formula; system; method; remark; log K at 25 °C
the aqueous equilibrium [TeCl3(OH)(H2O)] + Cl⁻ + H⁺ ⇌ [TeCl4(H2O)2]; -; r2SCAN-D4/SMD//B3LYP-D4 with 12 explicit outer waters; not checked against measurements, and ωB97M-V/SMD's mean absolute error on binding constants is 1.8 log units; -9.5
ligand-exchange equilibrium [AsO2(HO2)(OH)]⁻ + H2O2 ⇌ [AsO2(HO2)2]⁻ + H2O in water; ligand, in any protonation state: peroxide; r2SCAN-D4/SMD//B3LYP-D4 with no outer waters; not checked against measurements, and ωB97M-V/SMD's mean absolute error on binding constants is 8.1 log units; -2.4